First-principles data

r2SCAN+U run on triclinic AgCu₂IrCl₈ in No. 2 finished: nearest-neighbour bond length d(Cu–Cl) = 2.23 angstrom, nearest-neighbour bond length d(Ir–Cl) = 2.32 angstrom, nearest-neighbour bond length d(Ag–Cl) = 2.49 angstrom
r2SCAN meta-GGA run on triclinic HgZn₂NpO₆ in No. 2 finished: energy above the ground-state hull = 24 meV atom⁻¹, energy of cohesion = 4.38 eV atom⁻¹, ρ_calc = 7.57 g/cc, SOC-corrected formation energy = -1.931 eV atom⁻¹